r2SCAN+rVV10 gives the etch step (*N)(*O)2Si(NH2) + HF(g) + HF(g) → (*N)(*O)SiF(NH2) + *OH + HF(g) (HF breaking the Si-O back bond, with a second HF as the proton's relay) on amorphous Si2N2O with 1.7 NH2, 3.4 OH and 3.4 NH per nm² (at the Si that starts bonded to O at 1.63, O at 1.64, N at 1.71 and N at 1.72 Å, whose 1.63 Å bond breaks, 1.18 nm² cell) (remark: one patch of a glass that a learned potential made; one site of one small amorphous model; the surface is metastable, as it has a lower form) a HOMO level of the slab before the etch step (E<sub>vac</sub> = 0) of -5.58 eV and a position of the slab's lowest empty level prior to reaction, with the vacuum level set to zero of -1.15 eV.